Simulation summary

compound & space group & functional & computed direct band gap [eV] \\
\hline
BeMg$_{3}$SeTe$_{3}$ & P3m1, #156 & HSE06 hybrid DFT & 2.696 \\